Simulation summary

crystal  symmetry  case  theory  remark  work function [eV]
RhCo2  P4/nmm  (001) facet, 10.4 Å film  optPBE-vdW  -  5.22
Zr2NbIn  P4/mmm  (110) surface, 12.4 Å film  PBEsol  -  4.28
Sc2ZrN3  P-3m1  (10-10) facet, 5.5 Å film  r2SCAN  -  3.73
HfAgZn  -  (10-10)-oriented film, about 13 Å thick (on the ordered crystal's own axes), with Au for the outermost Ag  HSE06  -  4.15
NiTi  P21/m  (001) surface, 9.3 Å film  LDA  -  4.11
LaAg2Zn2  I4/mmm  (100) facet, 4.3 Å film  r2SCAN+SOC  -  3.73
VPt2S4Te2  C2/m  two-dimensional (2D) nanosheet, 1 layer  HISS  doubtful: the cells may differ in a second way, such as a distortion that only some of them made, so their differences needn't come from the stated change  5.50
Sc5Pd4Al  -  (101)-oriented film, about 10 Å thick ({510} on the underlying cubic axes), with Rh for the outermost Pd  HSE06  -  3.57
Zr2NiCu  P21/m  (010) surface, 6.2 Å film  PBEsol  -  3.85
Fe4Ni  R-3m  (10-11) facet, 8.4 Å film  SOGGA  -  4.35
Hf2Pt3  I4/mmm  (001) facet, 7.3 Å film  N12  doubtful  4.82
MgAg3Ga3  R-3  (0001) facet, 10.4 Å film  HSE06  -  4.34